BC4LiP4 (P-43m) was studied in r²SCAN, where its εs equals 3.7.
Within GGA-PBEsol, AgCl3Sn (P1) is found to have a unit-cell edge length a of 4.233 Å, a b-axis lattice constant of 5.623 Å, a c lattice constant of 6.612 Å, a mass density of 3.639 g/cm³ and a mean nearest-neighbor separation of 2.557 Å.
CdMgS2 (P3m1) (-3% uniaxial strain along [1-100]) was studied in r²SCAN, where its average volume per atom equals 23.8 A^3/atom.
Within HSEsol, BaHfLaO6Sr (Cm) (remark: doubtful: a missing or small moment may come from starting with too little spin, or none) is found to have a calculated band gap of 0.00 eV.
Within WC, LuCuSi (P63mc) (+3% biaxial strain in the (0001) plane) is found to have a calculated band gap of 0.00 eV.
Within LDA, BIn2P3 (Imm2) is found to have a formation energy from the elements of -0.09 eV atom⁻¹.
Within r²SCAN, CrSn4 (Im-3m) (on the lattice of CrAl4) is found to have a mean density of states in a window of roughly ±0.2 eV centred on EF of 0.385 states/eV per atom, a spin polarization near the Fermi level of 23.56 % and a max. atomic spin moment ms of 1.875 μ_B.
Cr2P2O7 (C2/m) was studied in G0W0+BSE (remark: not the ground state), where its binding energy of the first direct exciton equals 4.822 eV.